{"formula": "O48Pb16RuTi15", "sg": "I4mm", "xc": "r²SCAN", "mass per unit volume [g/cc]": 7.82, "E_compound − E_competing phases [meV per atom]": 10, "cohesive energy [eV per atom]": 5.68}
{"formula": "In36TcTe18Se17", "sg": "P3m1", "xc": "r²SCAN", "V/N [Å³ per atom]": 33}
{"formula": "In3S4", "sg": "R-3m", "xc": "r2SCAN+rVV10", "computed E_gap [eV]": 0.0}
{"formula": "CdPSbSn", "sg": "Cc", "xc": "HSE", "formation energy per atom [eV per atom]": -0.1}
{"formula": "PbPtS", "sg": "P213", "xc": "G0W0 with spin-orbit coupling", "computed E_gap [eV]": 0.3}
{"formula": "BaF5Mn", "sg": "P212121", "xc": "TASK", "computed E_gap [eV]": 1.2}
{"formula": "Th2Ni5Rh5", "sg": "Pmmm", "xc": "r²SCAN", "bulk modulus K [GPa]": 198}
{"formula": "AsMg2P3Si2", "sg": "C2", "xc": "r2SCAN+rVV10", "formation energy per atom [eV per atom]": -0.5}
{"formula": "AlGeTe", "sg": "R-3m", "xc": "r²SCAN", "modulus of elasticity in shear [GPa]": 16, "Young's modulus E [GPa]": 38}
{"formula": "BiInO2(01-18) surface", "sg": "R-3m", "xc": "r2SCAN+rVV10", "E_vac − E_F [eV]": 3.9}
{"formula": "Al4C5Ta2", "sg": "R-3m", "xc": "r²SCAN", "V/N [Å³ per atom]": 11}
{"formula": "Y2Ir", "sg": "Pnma", "case": "(001) surface", "xc": "r²SCAN", "non-dissociative N2 adsorption energy with the r2SCAN functional [eV]": -1.62}